Computed values

When an ordered monolayer of the thiol C8H18S (R-SH → RS* + ½ H2, R = octyl) on bare Co(0001) (3.81 molecules per nm², 1 per cell) is calculated with BEEF-vdW on rev-vdW-DF2 geometries (remark: not checked against measurements; uncertain by about 0.2 μB), the spin moment of the ferromagnetic slab after coating minus that before is -0.5 μB per molecule.